DFT results

cubic niobium (Nb) (space group Im-3m, #229), interstitial O paired with Ta substituting for Nb, 108-site supercell, pair separation 2.04 Å, 4 common host neighbors, O coordinated by 5 Nb | DFT (r2SCAN) | shortest oxygen-niobium distance: 2.06 Å